orthorhombic ZnGeN2 (Pna21), temperature: 300; Boltzmann equation in r²SCAN+rVV10; r²SCAN+rVV10 κl,avg at room temperature 68.5 W m⁻¹ K⁻¹; κ_lat along the lowest-conductivity axis (T = 300 K, BTE, r²SCAN) 66.51 W m⁻¹ K⁻¹; anisotropy factor κ_lat(max)/κ_lat(min) at room temperature from the BTE with the r2SCAN meta-GGA 1.08; average phonon linewidth-to-frequency ratio at room temperature from the Boltzmann transport equation with r2SCAN 0.70 %; fractional contribution of intermode tunnelling to κph at room temperature from the phonon Boltzmann equation in r2SCAN 0.00 %
orthorhombic K₂HgTiO₄ (Pnma), temperature: 300; Boltzmann equation in r²SCAN+rVV10; r²SCAN+rVV10 κl,avg at room temperature 1.56 W m⁻¹ K⁻¹; κ_lat along the lowest-conductivity axis (T = 300 K, BTE, r²SCAN) 0.75 W m⁻¹ K⁻¹; anisotropy factor κ_lat(max)/κ_lat(min) at room temperature from the BTE with the r2SCAN meta-GGA 3.15; average phonon linewidth-to-frequency ratio at room temperature from the Boltzmann transport equation with r2SCAN 4.42 %; fractional contribution of intermode tunnelling to κph at room temperature from the phonon Boltzmann equation in r2SCAN 27.33 %
MgSnN2 (P-4m2), temperature: 300; Boltzmann equation in r²SCAN+rVV10; r²SCAN+rVV10 κl,avg at room temperature 82.1 W m⁻¹ K⁻¹; κ_lat along the lowest-conductivity axis (T = 300 K, BTE, r²SCAN) 56.24 W m⁻¹ K⁻¹; anisotropy factor κ_lat(max)/κ_lat(min) at room temperature from the BTE with the r2SCAN meta-GGA 1.69; average phonon linewidth-to-frequency ratio at room temperature from the Boltzmann transport equation with r2SCAN 0.30 %; fractional contribution of intermode tunnelling to κph at room temperature from the phonon Boltzmann equation in r2SCAN 0.13 %
Cs2BeSnTe4 (Fddd), temperature: 300; Boltzmann equation in r²SCAN+rVV10; r²SCAN+rVV10 κl,avg at room temperature 0.32 W m⁻¹ K⁻¹; κ_lat along the lowest-conductivity axis (T = 300 K, BTE, r²SCAN) 0.22 W m⁻¹ K⁻¹; anisotropy factor κ_lat(max)/κ_lat(min) at room temperature from the BTE with the r2SCAN meta-GGA 2.26; average phonon linewidth-to-frequency ratio at room temperature from the Boltzmann transport equation with r2SCAN 5.20 %; fractional contribution of intermode tunnelling to κph at room temperature from the phonon Boltzmann equation in r2SCAN 30.86 %
trigonal praseodymium oxyselenide (P3̄m1), temperature: 300; Boltzmann equation in r²SCAN+rVV10; r²SCAN+rVV10 κl,avg at room temperature 14.9 W m⁻¹ K⁻¹; κ_lat along the lowest-conductivity axis (T = 300 K, BTE, r²SCAN) 11.63 W m⁻¹ K⁻¹; anisotropy factor κ_lat(max)/κ_lat(min) at room temperature from the BTE with the r2SCAN meta-GGA 1.42; average phonon linewidth-to-frequency ratio at room temperature from the Boltzmann transport equation with r2SCAN 1.10 %; fractional contribution of intermode tunnelling to κph at room temperature from the phonon Boltzmann equation in r2SCAN 1.00 %
Tl2MgSnTe4 (I-42m), temperature: 300; Boltzmann equation in r²SCAN+rVV10; r²SCAN+rVV10 κl,avg at room temperature 0.36 W m⁻¹ K⁻¹; κ_lat along the lowest-conductivity axis (T = 300 K, BTE, r²SCAN) 0.27 W m⁻¹ K⁻¹; anisotropy factor κ_lat(max)/κ_lat(min) at room temperature from the BTE with the r2SCAN meta-GGA 2.04; average phonon linewidth-to-frequency ratio at room temperature from the Boltzmann transport equation with r2SCAN 6.94 %; fractional contribution of intermode tunnelling to κph at room temperature from the phonon Boltzmann equation in r2SCAN 19.92 %
ilmenite-type zinc metastannate, temperature: 300; Boltzmann equation in r²SCAN+rVV10; r²SCAN+rVV10 κl,avg at room temperature 7.9 W m⁻¹ K⁻¹; κ_lat along the lowest-conductivity axis (T = 300 K, BTE, r²SCAN) 6.90 W m⁻¹ K⁻¹; anisotropy factor κ_lat(max)/κ_lat(min) at room temperature from the BTE with the r2SCAN meta-GGA 1.23; average phonon linewidth-to-frequency ratio at room temperature from the Boltzmann transport equation with r2SCAN 2.10 %; fractional contribution of intermode tunnelling to κph at room temperature from the phonon Boltzmann equation in r2SCAN 4.00 %
cubic MgBe₃Te₄ (P4̄3m), temperature: 300; Boltzmann equation in r²SCAN+rVV10; r²SCAN+rVV10 κl,avg at room temperature 20.0 W m⁻¹ K⁻¹; κ_lat along the lowest-conductivity axis (T = 300 K, BTE, r²SCAN) 20.04 W m⁻¹ K⁻¹; anisotropy factor κ_lat(max)/κ_lat(min) at room temperature from the BTE with the r2SCAN meta-GGA 1.00; average phonon linewidth-to-frequency ratio at room temperature from the Boltzmann transport equation with r2SCAN 0.71 %; fractional contribution of intermode tunnelling to κph at room temperature from the phonon Boltzmann equation in r2SCAN 0.85 %
tetragonal ordered BeTe₀.₈Se₀.₂ (I4̄m2), temperature: 300; Boltzmann equation in r²SCAN+rVV10; r²SCAN+rVV10 κl,avg at room temperature 41.3 W m⁻¹ K⁻¹; κ_lat along the lowest-conductivity axis (T = 300 K, BTE, r²SCAN) 27.42 W m⁻¹ K⁻¹; anisotropy factor κ_lat(max)/κ_lat(min) at room temperature from the BTE with the r2SCAN meta-GGA 1.76; average phonon linewidth-to-frequency ratio at room temperature from the Boltzmann transport equation with r2SCAN 0.30 %; fractional contribution of intermode tunnelling to κph at room temperature from the phonon Boltzmann equation in r2SCAN 0.32 %
stannite CuZn₂GaSe₄, temperature: 300; Boltzmann equation in r²SCAN+rVV10; r²SCAN+rVV10 κl,avg at room temperature 10.0 W m⁻¹ K⁻¹; κ_lat along the lowest-conductivity axis (T = 300 K, BTE, r²SCAN) 9.80 W m⁻¹ K⁻¹; anisotropy factor κ_lat(max)/κ_lat(min) at room temperature from the BTE with the r2SCAN meta-GGA 1.06; average phonon linewidth-to-frequency ratio at room temperature from the Boltzmann transport equation with r2SCAN 1.41 %; fractional contribution of intermode tunnelling to κph at room temperature from the phonon Boltzmann equation in r2SCAN 1.71 %
orthorhombic Cs₂NaInAs₂ (Ibam), temperature: 300; Boltzmann equation in r²SCAN+rVV10; r²SCAN+rVV10 κl,avg at room temperature 1.35 W m⁻¹ K⁻¹; κ_lat along the lowest-conductivity axis (T = 300 K, BTE, r²SCAN) 0.75 W m⁻¹ K⁻¹; anisotropy factor κ_lat(max)/κ_lat(min) at room temperature from the BTE with the r2SCAN meta-GGA 2.55; average phonon linewidth-to-frequency ratio at room temperature from the Boltzmann transport equation with r2SCAN 1.93 %; fractional contribution of intermode tunnelling to κph at room temperature from the phonon Boltzmann equation in r2SCAN 5.56 %
cubic KBaHgAs (F4̄3m), temperature: 300; Boltzmann equation in r²SCAN+rVV10; r²SCAN+rVV10 κl,avg at room temperature 0.47 W m⁻¹ K⁻¹; κ_lat along the lowest-conductivity axis (T = 300 K, BTE, r²SCAN) 0.47 W m⁻¹ K⁻¹; anisotropy factor κ_lat(max)/κ_lat(min) at room temperature from the BTE with the r2SCAN meta-GGA 1.00; average phonon linewidth-to-frequency ratio at room temperature from the Boltzmann transport equation with r2SCAN 7.44 %; fractional contribution of intermode tunnelling to κph at room temperature from the phonon Boltzmann equation in r2SCAN 20.26 %
hexagonal ordered CsW₁.₅Mo₁.₅Se₃ (P6̄), temperature: 300; Boltzmann equation in r²SCAN+rVV10; r²SCAN+rVV10 κl,avg at room temperature 3.11 W m⁻¹ K⁻¹; κ_lat along the lowest-conductivity axis (T = 300 K, BTE, r²SCAN) 0.77 W m⁻¹ K⁻¹; anisotropy factor κ_lat(max)/κ_lat(min) at room temperature from the BTE with the r2SCAN meta-GGA 10.03; average phonon linewidth-to-frequency ratio at room temperature from the Boltzmann transport equation with r2SCAN 1.15 %; fractional contribution of intermode tunnelling to κph at room temperature from the phonon Boltzmann equation in r2SCAN 2.65 %
BaAu2SiTe4 (I222), temperature: 300; Boltzmann equation in r²SCAN+rVV10; r²SCAN+rVV10 κl,avg at room temperature 0.52 W m⁻¹ K⁻¹; κ_lat along the lowest-conductivity axis (T = 300 K, BTE, r²SCAN) 0.30 W m⁻¹ K⁻¹; anisotropy factor κ_lat(max)/κ_lat(min) at room temperature from the BTE with the r2SCAN meta-GGA 2.45; average phonon linewidth-to-frequency ratio at room temperature from the Boltzmann transport equation with r2SCAN 5.61 %; fractional contribution of intermode tunnelling to κph at room temperature from the phonon Boltzmann equation in r2SCAN 16.09 %
MgAl2SiP4 (I-4), temperature: 300; Boltzmann equation in r²SCAN+rVV10; r²SCAN+rVV10 κl,avg at room temperature 43.1 W m⁻¹ K⁻¹; κ_lat along the lowest-conductivity axis (T = 300 K, BTE, r²SCAN) 38.94 W m⁻¹ K⁻¹; anisotropy factor κ_lat(max)/κ_lat(min) at room temperature from the BTE with the r2SCAN meta-GGA 1.16; average phonon linewidth-to-frequency ratio at room temperature from the Boltzmann transport equation with r2SCAN 0.40 %; fractional contribution of intermode tunnelling to κph at room temperature from the phonon Boltzmann equation in r2SCAN 0.33 %
tetragonal ordered Hg₀.₅Zn₀.₅Te (I4̄2d), temperature: 300; Boltzmann equation in r²SCAN+rVV10; r²SCAN+rVV10 κl,avg at room temperature 1.05 W m⁻¹ K⁻¹; κ_lat along the lowest-conductivity axis (T = 300 K, BTE, r²SCAN) 1.01 W m⁻¹ K⁻¹; anisotropy factor κ_lat(max)/κ_lat(min) at room temperature from the BTE with the r2SCAN meta-GGA 1.11; average phonon linewidth-to-frequency ratio at room temperature from the Boltzmann transport equation with r2SCAN 4.10 %; fractional contribution of intermode tunnelling to κph at room temperature from the phonon Boltzmann equation in r2SCAN 8.00 %
tetragonal ordered AgIn₀.₅Ga₀.₅Te₂ (I4̄2m), temperature: 300; Boltzmann equation in r²SCAN+rVV10; r²SCAN+rVV10 κl,avg at room temperature 1.45 W m⁻¹ K⁻¹; κ_lat along the lowest-conductivity axis (T = 300 K, BTE, r²SCAN) 1.11 W m⁻¹ K⁻¹; anisotropy factor κ_lat(max)/κ_lat(min) at room temperature from the BTE with the r2SCAN meta-GGA 1.45; average phonon linewidth-to-frequency ratio at room temperature from the Boltzmann transport equation with r2SCAN 4.51 %; fractional contribution of intermode tunnelling to κph at room temperature from the phonon Boltzmann equation in r2SCAN 7.19 %
trigonal Mg₂PbAs₂ (P3̄m1), temperature: 300; Boltzmann equation in r²SCAN+rVV10; r²SCAN+rVV10 κl,avg at room temperature 1.24 W m⁻¹ K⁻¹; κ_lat along the lowest-conductivity axis (T = 300 K, BTE, r²SCAN) 1.11 W m⁻¹ K⁻¹; anisotropy factor κ_lat(max)/κ_lat(min) at room temperature from the BTE with the r2SCAN meta-GGA 1.19; average phonon linewidth-to-frequency ratio at room temperature from the Boltzmann transport equation with r2SCAN 3.80 %; fractional contribution of intermode tunnelling to κph at room temperature from the phonon Boltzmann equation in r2SCAN 8.00 %
orthorhombic barium digermanide (Pnma), temperature: 300; Boltzmann equation in r²SCAN+rVV10; r²SCAN+rVV10 κl,avg at room temperature 1.16 W m⁻¹ K⁻¹; κ_lat along the lowest-conductivity axis (T = 300 K, BTE, r²SCAN) 1.02 W m⁻¹ K⁻¹; anisotropy factor κ_lat(max)/κ_lat(min) at room temperature from the BTE with the r2SCAN meta-GGA 1.27; average phonon linewidth-to-frequency ratio at room temperature from the Boltzmann transport equation with r2SCAN 1.88 %; fractional contribution of intermode tunnelling to κph at room temperature from the phonon Boltzmann equation in r2SCAN 9.39 %
tetragonal ordered ZnTe₀.₅Se₀.₅ (I4̄2d), temperature: 300; Boltzmann equation in r²SCAN+rVV10; r²SCAN+rVV10 κl,avg at room temperature 11.6 W m⁻¹ K⁻¹; κ_lat along the lowest-conductivity axis (T = 300 K, BTE, r²SCAN) 11.47 W m⁻¹ K⁻¹; anisotropy factor κ_lat(max)/κ_lat(min) at room temperature from the BTE with the r2SCAN meta-GGA 1.02; average phonon linewidth-to-frequency ratio at room temperature from the Boltzmann transport equation with r2SCAN 0.95 %; fractional contribution of intermode tunnelling to κph at room temperature from the phonon Boltzmann equation in r2SCAN 1.68 %
orthorhombic PtSnTe (Pca2₁), temperature: 300; Boltzmann equation in r²SCAN+rVV10; r²SCAN+rVV10 κl,avg at room temperature 10.2 W m⁻¹ K⁻¹; κ_lat along the lowest-conductivity axis (T = 300 K, BTE, r²SCAN) 9.28 W m⁻¹ K⁻¹; anisotropy factor κ_lat(max)/κ_lat(min) at room temperature from the BTE with the r2SCAN meta-GGA 1.19; average phonon linewidth-to-frequency ratio at room temperature from the Boltzmann transport equation with r2SCAN 0.34 %; fractional contribution of intermode tunnelling to κph at room temperature from the phonon Boltzmann equation in r2SCAN 0.63 %
tetragonal Ga₂TeS₄ (I4/m), temperature: 300; Boltzmann equation in r²SCAN+rVV10; r²SCAN+rVV10 κl,avg at room temperature 6.5 W m⁻¹ K⁻¹; κ_lat along the lowest-conductivity axis (T = 300 K, BTE, r²SCAN) 5.61 W m⁻¹ K⁻¹; anisotropy factor κ_lat(max)/κ_lat(min) at room temperature from the BTE with the r2SCAN meta-GGA 1.46; average phonon linewidth-to-frequency ratio at room temperature from the Boltzmann transport equation with r2SCAN 1.70 %; fractional contribution of intermode tunnelling to κph at room temperature from the phonon Boltzmann equation in r2SCAN 1.85 %
tetragonal RaGeAs₂ (I4̄2d), temperature: 300; Boltzmann equation in r²SCAN+rVV10; r²SCAN+rVV10 κl,avg at room temperature 0.97 W m⁻¹ K⁻¹; κ_lat along the lowest-conductivity axis (T = 300 K, BTE, r²SCAN) 0.69 W m⁻¹ K⁻¹; anisotropy factor κ_lat(max)/κ_lat(min) at room temperature from the BTE with the r2SCAN meta-GGA 1.61; average phonon linewidth-to-frequency ratio at room temperature from the Boltzmann transport equation with r2SCAN 2.95 %; fractional contribution of intermode tunnelling to κph at room temperature from the phonon Boltzmann equation in r2SCAN 8.95 %
tetragonal Nb₂Co₂InSb (P4̄m2), temperature: 300; Boltzmann equation in r²SCAN+rVV10; r²SCAN+rVV10 κl,avg at room temperature 19.1 W m⁻¹ K⁻¹; κ_lat along the lowest-conductivity axis (T = 300 K, BTE, r²SCAN) 18.52 W m⁻¹ K⁻¹; anisotropy factor κ_lat(max)/κ_lat(min) at room temperature from the BTE with the r2SCAN meta-GGA 1.04; average phonon linewidth-to-frequency ratio at room temperature from the Boltzmann transport equation with r2SCAN 0.58 %; fractional contribution of intermode tunnelling to κph at room temperature from the phonon Boltzmann equation in r2SCAN 0.74 %
CaZnBr4 (Pnma), temperature: 300; Boltzmann equation in r²SCAN+rVV10; r²SCAN+rVV10 κl,avg at room temperature 0.60 W m⁻¹ K⁻¹; κ_lat along the lowest-conductivity axis (T = 300 K, BTE, r²SCAN) 0.57 W m⁻¹ K⁻¹; anisotropy factor κ_lat(max)/κ_lat(min) at room temperature from the BTE with the r2SCAN meta-GGA 1.14; average phonon linewidth-to-frequency ratio at room temperature from the Boltzmann transport equation with r2SCAN 4.86 %; fractional contribution of intermode tunnelling to κph at room temperature from the phonon Boltzmann equation in r2SCAN 28.64 %
trigonal GaGe₄As (P3m1), temperature: 300; Boltzmann equation in r²SCAN+rVV10; r²SCAN+rVV10 κl,avg at room temperature 43.6 W m⁻¹ K⁻¹; κ_lat along the lowest-conductivity axis (T = 300 K, BTE, r²SCAN) 41.36 W m⁻¹ K⁻¹; anisotropy factor κ_lat(max)/κ_lat(min) at room temperature from the BTE with the r2SCAN meta-GGA 1.08; average phonon linewidth-to-frequency ratio at room temperature from the Boltzmann transport equation with r2SCAN 0.48 %; fractional contribution of intermode tunnelling to κph at room temperature from the phonon Boltzmann equation in r2SCAN 0.36 %
cubic ordered BeSe₀.₂₅S₀.₇₅ (P4̄3m), temperature: 300; Boltzmann equation in r²SCAN+rVV10; r²SCAN+rVV10 κl,avg at room temperature 73.9 W m⁻¹ K⁻¹; κ_lat along the lowest-conductivity axis (T = 300 K, BTE, r²SCAN) 73.95 W m⁻¹ K⁻¹; anisotropy factor κ_lat(max)/κ_lat(min) at room temperature from the BTE with the r2SCAN meta-GGA 1.00; average phonon linewidth-to-frequency ratio at room temperature from the Boltzmann transport equation with r2SCAN 0.31 %; fractional contribution of intermode tunnelling to κph at room temperature from the phonon Boltzmann equation in r2SCAN 0.47 %
hexagonal molybdenum disulfide (P6₃/mmc), temperature: 300; Boltzmann equation in r²SCAN+rVV10 (remark: relaxed again to a volume 9% larger than its try's); r²SCAN+rVV10 κl,avg at room temperature 68.0 W m⁻¹ K⁻¹; κ_lat along the lowest-conductivity axis (T = 300 K, BTE, r²SCAN) 4.29 W m⁻¹ K⁻¹; anisotropy factor κ_lat(max)/κ_lat(min) at room temperature from the BTE with the r2SCAN meta-GGA 23.29; average phonon linewidth-to-frequency ratio at room temperature from the Boltzmann transport equation with r2SCAN 0.19 %; fractional contribution of intermode tunnelling to κph at room temperature from the phonon Boltzmann equation in r2SCAN 0.05 %; vs expt.: thermal conductivity 50 W/(m K) (multilayer, approximate)
RuOs3Ge4 (R3), temperature: 300; Boltzmann equation in r²SCAN+rVV10; r²SCAN+rVV10 κl,avg at room temperature 8.2 W m⁻¹ K⁻¹; κ_lat along the lowest-conductivity axis (T = 300 K, BTE, r²SCAN) 7.91 W m⁻¹ K⁻¹; anisotropy factor κ_lat(max)/κ_lat(min) at room temperature from the BTE with the r2SCAN meta-GGA 1.11; average phonon linewidth-to-frequency ratio at room temperature from the Boltzmann transport equation with r2SCAN 0.76 %; fractional contribution of intermode tunnelling to κph at room temperature from the phonon Boltzmann equation in r2SCAN 1.44 %
monoclinic nickel phosphorus trisulfide (C2/m), temperature: 300; Boltzmann equation in r²SCAN+rVV10 (remark: without scattering by spins); r²SCAN+rVV10 κl,avg at room temperature 9.3 W m⁻¹ K⁻¹; κ_lat along the lowest-conductivity axis (T = 300 K, BTE, r²SCAN) 2.28 W m⁻¹ K⁻¹; anisotropy factor κ_lat(max)/κ_lat(min) at room temperature from the BTE with the r2SCAN meta-GGA 5.95
orthorhombic BeSiS₃ (C222₁), temperature: 300; Boltzmann equation in r²SCAN+rVV10; r²SCAN+rVV10 κl,avg at room temperature 24.2 W m⁻¹ K⁻¹; κ_lat along the lowest-conductivity axis (T = 300 K, BTE, r²SCAN) 17.29 W m⁻¹ K⁻¹; anisotropy factor κ_lat(max)/κ_lat(min) at room temperature from the BTE with the r2SCAN meta-GGA 1.62; average phonon linewidth-to-frequency ratio at room temperature from the Boltzmann transport equation with r2SCAN 0.45 %; fractional contribution of intermode tunnelling to κph at room temperature from the phonon Boltzmann equation in r2SCAN 0.68 %
trigonal Pt₂GeS₆ (P3̄1m), temperature: 300; Boltzmann equation in r²SCAN+rVV10; r²SCAN+rVV10 κl,avg at room temperature 35.9 W m⁻¹ K⁻¹; κ_lat along the lowest-conductivity axis (T = 300 K, BTE, r²SCAN) 2.45 W m⁻¹ K⁻¹; anisotropy factor κ_lat(max)/κ_lat(min) at room temperature from the BTE with the r2SCAN meta-GGA 21.46; average phonon linewidth-to-frequency ratio at room temperature from the Boltzmann transport equation with r2SCAN 0.35 %; fractional contribution of intermode tunnelling to κph at room temperature from the phonon Boltzmann equation in r2SCAN 0.32 %